Computed values

ZrTaVSi6 (zirconium tantalum vanadium silicide) [P2] (+0.75% [010] uniaxial strain) was studied in DFT (r2SCAN), where its DOS within ~0.2 eV of EF equals 0.260 states/eV per atom, its strain energy equals 0.982 meV per atom and its uniaxial stress (tension positive) equals 3.012 GPa. Within hybrid DFT (HSE06), ZnSnO3 [R3m] (+1.2% biaxial strain in the (0001) plane) is found to have a calculated band-gap energy of 1.31 eV. As measured, ZnSnO3 (phase not stated) has a band gap of 3.5 eV (1e+20 carriers per cm³). rubidium hexaiodopalladate [Fm-3m] was studied in WC (remark: doubtful), where its elastic constant C11 equals 17.50 GPa, its elastic constant C12 equals 18.53 GPa and its elastic constant C44 equals 10.07 GPa. HfNiSi4 (hafnium nickel silicide) [R-3m] was studied in DFT (PBE), where its average volume per atom equals 15.7 Å³/atom.